When Ti on Hf's site next to interstitial N in monoclinic HfO2 (P21/c) (charge 0, spin 1/2, about C1 symmetry, nucleus: O with 1 Ti at 2.04 Å and 2 Hf at 2.04 Å, 2.61 Å from the atom with the most spin) is calculated with DD-PBE0 on HSE06 geometries (remark: this charge is never the stable one; the sign means little, as η is near 1), the ¹⁷O quadrupole coupling constant is -1.36 MHz.
When a complex of carbon on the aluminum site and an aluminum vacancy defect in sapphire (alumina) (charge +1, spin 3/2, about C1 symmetry, nucleus: O with 4 Al at 1.87 to 2.01 Å, 10.32 Å from the atom with the most spin) is calculated with r2SCAN on HSE06 geometries (remark: a state with opposed spins is lower; the ground state is unsure), the ¹⁷O quadrupole coupling constant is 3.09 MHz and the Voronoi spin population of the atom is 0.137 electrons.
We ran r2SCAN on HSE06 geometries on Ag on Ga's site in β-Ga2O3 (C2/m) (charge -1, spin 1/2, on the Ga site with 6 O at a mean 2.00 Å, about C1 symmetry, nucleus: O with 3 Ga at 1.85 to 2.04 Å and 1 Ag at 2.25 Å, 2.25 Å from the atom with the most spin) and found that its ¹⁷O quadrupole coupling constant is -2.70 MHz and its Voronoi spin population of the atom is 0.083 electrons.